With LDA, we obtain for polar orthorhombic (Pca21) ZrO$_{2}$ with Lu on 6.25% of the cation sites and Ta on 6.25% of the cation sites (fully relaxed, single Zr$_{28}$Lu$_{2}$Ta$_{2}$O$_{64}$ SQS) (remark: not checked against measurements) a lattice parameter a of 5.211 angstrom, a unit-cell dimension along the b axis of 5.015 angstrom and a c-axis length of 5.031 angstrom.
With PBEsol, we obtain for vacancy-compensated Zn-doped zinc-blende Al$_{0.75}$Sc$_{0.25}$N (6.25% of cation sites substituted, 2.08% of N sites vacant) (fully relaxed, single Al$_{33}$Sc$_{12}$Zn$_{3}$N$_{47}$ SQS) (remark: not checked against measurements) a lattice parameter a of 4.502 angstrom.
Calculations on Al/Ta-substituted SrTiO$_{3}$ in the perovskite structure (1 Ti-site Al and 1 Ti-site Ta per 8 f.u.) (unstressed, most stable arrangement identified, Pm space group, pseudo-cubic notation with a ≤ b ≤ c) with PBEsol (remark: not checked against measurements) yield a lattice parameter a of 3.883 angstrom, a length of lattice vector b of 3.884 angstrom, a cell length c of 3.904 angstrom, a unit-cell volume per formula unit (V/Z) of 58.88 Å3 and a ⟨B–X–B⟩ angle (B = octahedral cation, X = bridging anion) of 171.8 deg.
Calculations on TiO$_{2}$ (anatase, 8 f.u.) with Ti partially replaced by 1 Sc and 1 V (lowest-energy config. found, stress = 0, SG P-42m, ideal anatase axes, a ≤ b) with PBEsol (remark: not checked against measurements) yield a lattice parameter a of 3.765 angstrom, a length of lattice vector b of 3.765 angstrom, a cell length c of 9.686 angstrom and a unit-cell volume per formula unit (V/Z) of 34.33 Å3.
With r2SCAN+rVV10, we obtain for (Zn, Si) co-doped layered hexagonal AlN with 25% Zn and 25% Si on the cation sites, layers held flat (fully relaxed, single Al$_{24}$Zn$_{12}$Si$_{12}$N$_{48}$ SQS) (remark: not checked against measurements) a lattice parameter a of 3.268 angstrom and a c-axis length of 4.266 angstrom.
With r²SCAN, we obtain for SrPdIn4 (Cmcm) (axes a < c < b) a lattice parameter a of 4.579 angstrom, a length of lattice vector b of 17.192 angstrom and a unit cell dimension c of 7.532 angstrom.
Calculations on ScCo$_{2}$Si$_{2}$ (I4/mmm) with r²SCAN yield a lattice parameter a of 3.746 angstrom and a unit cell dimension c of 9.540 angstrom.
Experimentally, PdBi2 (I4/mmm) has a = 3.362, c = 12.983 Å (β). Calculations on PdBi$_{2}$ (I4/mmm) with RPBE (remark: without dispersion, so weakly bound layers or chains may lie too far apart; the lattice has imaginary phonons at 295 K in one or more functionals) yield a lattice parameter a of 3.449 angstrom and a unit cell dimension c of 13.282 angstrom.